First-principles data

ωB97X-D3(BJ) run on transition state of the gas-phase oxidative addition Rh(acac) + SiH2Cl2 → Rh(SiH2Cl)(acac)Cl, triplet path; acac: acetylacetonate finished: length of the Si-Cl bond being cleaved = 2.43 Å, MBO of the breaking Si–Cl bond = 0.51, incipient Rh–Si bond distance = 2.31 Å, Mayer bond order of the incipient Rh···Si bond = 0.83, incipient Rh–Cl bond distance = 2.31 Å, Mayer bond order of the incipient Rh···Cl bond = 0.71
ωB97X-D3(BJ) run on the transition state of the gas-phase reaction MoOF4 + SiCl(OSiH3)3 → Mo(OSi(OSiH3)3)ClF4, singlet path; second reactant: a molecular model of a chloride; surface modeled: silica finished: length of the Si-Cl bond being cleaved = 2.44 Å, MBO of the breaking Si–Cl bond = 0.47, incipient Mo–Cl bond distance = 2.46 Å, Mayer bond order of the incipient Mo···Cl bond = 0.72, incipient Si–O bond distance = 1.87 Å, Mayer bond order of the incipient Si···O bond = 0.63
ωB97X-D3(BJ) run on abstraction SiCl4(g) + SiH3(g) → SiCl3(g) + SiH3Cl(g) finished: r(Si–Cl) for the bond formed in the second product = 2.05 Å, Mayer bond order (MBO) of the newly formed Si–Cl bond in the second product = 1.13, net charge on Si in the second product from Hirshfeld population analysis = 0.34 e
B3LYP-D4/C-PCM run on intermediate in the aqueous cleavage of the Si-Cl bond of SiH2(SiH3)-Cl (a cluster model of silicon after a halogen's etch) by acid hydrolysis with H3O⁺, 3 further explicit waters, etchant at 1 mol/L, associative path; at this point: adduct finished: internuclear distance of the scissile Si–Cl bond to the leaving group = 2.214 Å, internuclear separation R(Si–O) of the new bond = 2.288 Å, angle θ between the newly formed bond and the bond to the leaving group (LG) = 175 deg
ωB97X-D3(BJ) run on gaseous SiCl(NMe2)2⁻, singlet, anion of: chlorobis(dimethylamido)silicon finished: Si–Cl distance = 2.300 Å, shortest Si–N bond length (central atom to ligand) = 1.781 Å, longest Si–N distance from the central atom to a ligand = 1.823 Å, smallest ∠(Cl–Si–N) = 95 deg, widest Cl–Si–N angle = 99 deg, angle N-Si-N = 97 deg
ωB97X-D3(BJ) run on gas-phase oxidative addition Rh(C2H4)Cp + SiH2Cl2 → Rh(SiH2Cl)(C2H4)CpCl finished: Si–Cl distance in the product (broken bond) = 2.69 Å, residual Si···Cl Mayer bond order in the product after cleavage of that bond = 0.22, Rh–Si internuclear separation for the product's new bond = 2.31 Å, Mayer bond order of the product's new rhodium–silicon bond = 0.79, Rh–Cl internuclear separation for the product's new bond = 2.34 Å, Mayer bond order of the product's new rhodium–chlorine bond = 0.76
ωB97X-D3(BJ) run on transition state for gas-phase oxidative addition of SiH2Cl2 to RhCl(CO) to give Rh(SiH2Cl)Cl2(CO), on the triplet potential energy surface finished: length of the Si-Cl bond being cleaved = 2.55 Å, MBO of the breaking Si–Cl bond = 0.38, incipient Rh–Si bond distance = 2.30 Å, Mayer bond order of the incipient Rh···Si bond = 0.83, incipient Rh–Cl bond distance = 2.31 Å, Mayer bond order of the incipient Rh···Cl bond = 0.81
ωB97X-D3(BJ) run on gas-phase TS connecting the reactants WCl5 and SiH(NH2)3 with the products WHCl4 and SiCl(NH2)3, doublet path; second reactant: a molecular model of a hydride on nitride; surface modeled: silicon nitride (remark: another of the model's groups binds in the highest saddle, which may lie too low) finished: incipient Si–Cl bond distance = 2.40 Å, Mayer bond order of the incipient Si···Cl bond = 0.59